crystal & space group & system & functional & remark & ⟨d$_{NN}$⟩ [Å] & height difference between the highest and lowest nuclei in the film [Å] & shortest interatomic distance d$_{min}$ [Å] \\
\hline
Nb2In5 & P4/mbm & (100) surface, 10.0 Å film & r²SCAN & - & 2.901 & 9.211 & 2.828 \\
SrTl$_3$ & Pm-3m & (1 1 1) face, 8.4 Å thick film & r²SCAN & - & 3.401 & 5.784 & 3.333 \\
PdCu2 & I4/mmm & (001) surface, 4.5 Å film & r²SCAN & - & 2.542 & 2.964 & 2.542 \\
Pu2Ni2Sn & P4/mbm & (100) surface, 3.5 Å film & PBEsol & not the ground state & 2.484 & 2.584 & 2.343 \\